Formula & Symmetry & Method & Reflectance (450 nm) [%] & Reflectance (550 nm) [%] & Reflectance (633 nm) [%] & Reflectance (650 nm) [%] \\
\hline
BaMg2Pb2 & P4/nmm & DFT-r2SCAN & 58 & 52 & 45 & 44 \\
La2Ag5Al3 & P-4m2 & DFT-r2SCAN & 48 & 59 & 67 & 67 \\
Ag2CuSiSe4 & I-4 & DFT-r2SCAN & 24 & 17 & 13 & 12 \\
GaZn₇ & I4/mmm & DFT-r2SCAN & 77 & 87 & 94 & 95 \\